formula & case & functional & remark & ν̃_harm [cm^-1] \\
\hline
amorphous SiO$_{2}$ with 4.1 OH/nm² & band of the bend of OH bonded to Si (mixed with the antisymmetric Si-O stretch of O bonded to two Si; the higher in wavenumber of 2 such; one mode per cell) at the reacting site before the step O-H* + O-SiH3* → (O)2SiH2* + H2 (earlier: SiH3(NiPr2) binds at O-H and loses NiPr2 as HNiPr2), cell covering 1.5 square nanometres & PBEsol & such values missed their lab check in r2SCAN+rVV10; one small patch, and a learned potential made the glass & 1131 \\
pristine Ru(0001) slab & band of the symmetric Ru-F stretch of F bonded to three Ru (one mode per cell) at the reacting site before the step WF5* → WF4* + F* (earlier: WF6 dissociates at its bond to F), cell covering 1.0 square nanometres & PBEsol & such values missed their lab check in r2SCAN+rVV10 & 388 \\